First-principles data

compound  symmetry  theory  permittivity at 633 nm (ε1)  permittivity at 633 nm (ε2)
Sc3Co2Cu  P4/mmm  r²SCAN  3.8  14
filled skutterudite LaOs4P12  -  r²SCAN  22  5.5